## Mg$_2$CdPt$_3$Zn$_2$ [Immm, no. 71]
r2SCAN+rVV10 results
formation energy: -0.60 eV per atom

## Sc$_2$In$_2$YN$_5$ [R3m, no. 160]
PET-OMat-S (machine-learned potential) results
formation energy: -1.01 eV per atom

## SmLa2O4Br [P4/mmm]
MACE-MPA-0 (machine-learned potential) results
formation energy: -3.39 eV per atom

## TaVSn$_2$ [Imm2, no. 44]
PBEsol results
formation energy: -0.02 eV per atom

## HgCd$_3$Se$_4$ [P-43m, no. 215]
r2SCAN results
formation energy: -0.63 eV per atom

## scheelite-type strontium molybdate
r2SCAN+D3(BJ)-ATM results
formation energy: -2.79 eV per atom
measured: formation enthalpy = -370 kcal/mol (298 K)

## Bi$_2$CrAlO$_6$ [R3, no. 146]
BLYP results
remark: doubtful: it includes the strain energy of another functional's geometry
formation energy: -1.87 eV per atom

## NbVCu$_2$Ge$_4$ [P4mm, no. 99]
LDA results
remark: doubtful: it includes the strain energy of another functional's geometry
formation energy: -0.26 eV per atom

## Lu$_2$InSe [R-3m, no. 166]
HSE06 results
remark: doubtful: it includes the strain energy of another functional's geometry
formation energy: -1.12 eV per atom

## Rh$_3$Sn [Pm-3m, no. 221]
TPSS results
formation energy: -0.30 eV per atom

## Ni3Sn-type La$_3$Al
MS0 results
formation energy: -0.24 eV per atom

## Ba2CaMgN8 [C2]
HSE06 results
formation energy: -0.16 eV per atom

## I4BrCl [P1]
PET-OMAD-S+D3(BJ) (machine-learned potential) results
formation energy: -0.51 eV per atom

## MgCd$_4$Te$_2$S$_3$ [Cm, no. 8]
r2SCAN results
formation energy: -0.83 eV per atom

## ZnCuAl [Ama2]
GAM results
formation energy: -0.07 eV per atom

## Al$_2$In$_2$P$_2$AsSb [P1, no. 1]
r2SCAN results
formation energy: -0.45 eV per atom